Calculated properties

Calculations on an O atom (neighbours Zn at 1.97 Å (which has 5 O), Zn at 2.00 Å (4 O), Zn at 2.05 Å (4 O), In at 2.07 Å (5 O); 2.44 Å from the defect) at interstitial H (charge -1; as H on metal; nearest metals Zn at 1.6 Å, Zn at 1.8 Å, In at 2.7 Å, In at 2.7 Å and Zn at 3.2 Å) in amorphous InGaZnO4 with LAK on r2SCAN geometries (remark: such values missed their lab check; a learned potential made the glass; usually not the lowest form at this charge; includes a lasting rearrangement of the glass) yield a ¹⁷O quadrupolar coupling constant C_Q of -2.38 MHz and an electric field gradient asymmetry parameter of 0.55.